Calculated properties

When a 5-layer stack of MoS2 in AbA BcB CaC AbA BcB stacking (sites lettered from the bottom, anions in capitals) is calculated with HSE06 on r2SCAN+rVV10 geometries (remark: not checked against measurements), the valence band maximum relative to the vacuum above (at Γ) is -5.837 eV, the share of the valence band maximum on layer 1 from the bottom is 1 %, the share of the valence band maximum on layer 2 from the bottom is 10 %, the share of the valence band maximum on layer 3 from the bottom is 32 %, the share of the valence band maximum on layer 4 from the bottom is 42 % and the share of the valence band maximum on layer 5 from the bottom is 14 %.
When a 4-layer stack of BN in Ab Bc Ca Ab stacking (sites lettered from the bottom, anions in capitals) is calculated with optB86b-vdW (remark: not checked against measurements), the valence band maximum relative to the vacuum above is -5.577 eV and the conduction band minimum relative to the vacuum above is -1.543 eV.
We ran optB86b-vdW on a parallel bilayer of InSe in AbbA BccB stacking (under a vertical pressure of 4 GPa, sites lettered from the bottom, anions in capitals) (remark: not checked against measurements) and found that its valence band maximum relative to the vacuum above is -5.625 eV and its conduction band minimum relative to the vacuum above is -4.783 eV.
When a stack of α-In2Se3-type Ga2Se3 (fourfold side up), α-In2Se3-type Ga2Se3 (fourfold side down) and α-In2Se3-type Ga2Se3 (fourfold side down) (bottom to top) in AcBbA BaAcB AbBcA stacking (bottom-up stacking notation, uppercase anions) is calculated with rev-vdW-DF2 with spin-orbit coupling (remark: not checked against measurements; rough, as the gap is nearly or fully closed), the valence band maximum relative to the vacuum above (at 0.29 of the way from Γ to M) is -6.165 eV, the share of the valence band maximum on layer 1 from the bottom is 0.00 %, the share of the valence band maximum on layer 2 from the bottom is 0.00 %, the share of the valence band maximum on layer 3 from the bottom is 100 %, the conduction band minimum relative to the vacuum above (at Γ) is -6.177 eV and the share of the conduction band minimum on layer 1 from the bottom is 42 %.